Simulation summary

crystal & space group & system & method & remark & E$_{surf}$ [J/m^2] \\
\hline
RbSnCl3 & P21/m & (100) surface, 5.5 Å film & r2SCAN+D3(BJ)-ATM & - & 0.2 \\
RbNa$_{2}$SbO$_{4}$ & I$\bar{4}$2m, no. 121 & (1 0 0) surface plane, film 11.9 angstroms in thickness & MACE-MPA-0 (machine-learned potential) & - & 0.5 \\
ScInCrF$_{6}$ & C2, no. 5 & (1 0 0) surface plane, film 5.8 angstroms in thickness & DFT-HSE06 & - & 0.2 \\
AgAuS$_{2}$ & C2/m, no. 12 & (0 1 0) surface plane, film 5.4 angstroms in thickness & DFT-HSE06 & doubtful: it includes the strain energy of another functional's geometry & 1.1 \\
ZrTaAlC & P63mc & (10-10) surface, 13.7 Å film & PET-MAD-S 1.6 (machine-learned potential) & - & 2.7 \\
Hf2ZnIn & P4/mmm & (110) surface, 8.5 Å film & r2SCAN+SOC & doubtful: it includes the strain energy of another functional's geometry & 1.6 \\
WPt$_{2}$Ni & I4/mmm, no. 139 & (1 0 0) surface plane, film 9.5 angstroms in thickness & DFT-PBEsol & - & 2.9 \\
Hf$_{2}$Au$_{3}$ & P4/nmm, no. 129 & (1 1 0) surface plane, film 9.9 angstroms in thickness & DFT-r2SCAN & - & 1.4 \\
TaRu$_{5}$Si$_{4}$ & P4/mmm, no. 123 & (1 1 0) surface plane, film 6.2 angstroms in thickness & PET-OMAD-S (machine-learned potential) & - & 2.1 \\
SrPdSb & I4$_{1}$md, no. 109 & (1 0 0) surface plane, film 4.5 angstroms in thickness & r2SCAN+SOC & doubtful: it includes the strain energy of another functional's geometry & 0.8 \\
Sc$_{4}$PtNi$_{2}$Au & R$\bar{3}$m, no. 166 & (10$\bar{1}$0) surface plane, film 6.6 angstroms in thickness & r2SCAN+rVV10 & doubtful: it includes the strain energy of another functional's geometry & 1.7 \\
LaTi$_{2}$Rh$_{2}$ & I4/mmm, no. 139 & (1 0 0) surface plane, film 4.3 angstroms in thickness & DFT-PBEsol & - & 1.7 \\
HgZn2S3 & P3m1 & (11-20) surface, 7.8 Å film & DFT-PBEsol & - & 0.3 \\
MgAuAg$_{3}$ & Cmcm, no. 63 & (1 1 0) surface plane, film 7.9 angstroms in thickness & PBEsol+D3(BJ) & doubtful: it includes the strain energy of another functional's geometry & 1.9 \\
GaAlP2 & P2/m & (001) surface, 19.4 Å film & PET-MAD-S 1.6 (machine-learned potential) & - & 0.4 \\
NpOSe & P4/nmm, no. 129 & (1 0 0) surface plane, film 5.7 angstroms in thickness & DFT-PBEsol & - & 1.2 \\
Mn2TiS4 & C2/m & (010) surface, 6.6 Å film & DFT-r2SCAN & doubtful & 0.4 \\
Pd$_{5}$Cu$_{4}$ & I4/mmm, no. 139 & (1 0 1) surface plane, film 13.4 angstroms in thickness & WC & doubtful: it includes the strain energy of another functional's geometry & 2.0 \\
Zr$_{4}$AlC$_{2}$Sb & P$\bar{6}$m2, no. 187 & (11$\bar{2}$0) surface plane, film 8.3 angstroms in thickness & DFT-r2SCAN & - & 1.8 \\
beryllium diphosphide & P2$_{1}$/c, no. 14 & (0 0 1) surface plane, film 6.9 angstroms in thickness & HSEsol & doubtful: it includes the strain energy of another functional's geometry & 1.2 \\
ZnHfN$_{2}$ & I$\bar{4}$2d, no. 122 & (1 1 0) surface plane, film 5.0 angstroms in thickness & r2SCAN+D3(BJ)+SOC & doubtful: it includes the strain energy of another functional's geometry & 2.0 \\
ordered Ta$_{2}$W$_{0.5}$Mo$_{0.5}$ & P4/mmm, no. 123 & (1 1 0) surface plane, film 6.8 angstroms in thickness & HSE12s+SOC & doubtful: it includes the strain energy of another functional's geometry & 3.0 \\
CoCuInBi & Pmc2$_{1}$, no. 26 & (0 1 0) surface plane, film 16.4 angstroms in thickness & DFT-PBEsol & - & 0.6 \\
Ba$_{2}$Ag$_{3}$Se$_{2}$S$_{2}$ & I4/mmm, no. 139 & (1 0 0) surface plane, film 7.1 angstroms in thickness & DFT-r2SCAN & - & 0.5 \\